{"formula": "amorphous phase of InGaZnO₄ (3 K/ps quench)", "case": "Zn atom (neighbours O at 1.96, 2.02 and 2.03 Å; H at 1.61 Å; nearest metal Zn at 2.65 Å; 1.61 Å from the defect) at an O vacancy holding one H (charge -1; as H on metal; the missing O was bonded to 2 In, 1 Ga and 1 Zn; nearest metals In at 1.3 Å, In at 2.1 Å, Ga at 2.3 Å, Zn at 2.7 Å and Ga at 3.4 Å)", "xc": "r²SCAN ΔSCF", "remark": "not checked against measurements; a learned potential made the glass; metals trap two of the electrons, and in HSE06 such forms are almost never as stable as charge +1; without the cell's charged background, about 0.2 eV higher per unit of positive charge", "core-level Zn 2p binding-energy shift (relative to its element's mean in the defect-free film) [eV]": 0.25}
{"formula": "a shorted capacitor of polar (Pca21) Hf0.5Zr0.5O2 (001) between Ti-ended TiN(111) electrodes", "case": "8 cation planes thick, ordered alloy, rock-salt TiN strained to fit the film, abrupt single-domain model, polarization counted from cubic fluorite, with Ti in place of all the outermost cations at its top interface, polarized away from the top interface", "xc": "RPBE on r²SCAN+rVV10 geometries", "remark": "the same calculation in HSE06 missed its lab check; the film became distorted at an interface", "electron barrier (interface that the polarization points away from) [eV]": 1.16, "electron barrier (interface that the polarization points toward) [eV]": 0.41, "hole barrier (interface that the polarization points away from) [eV]": 2.96, "hole barrier (interface that the polarization points toward) [eV]": 3.71}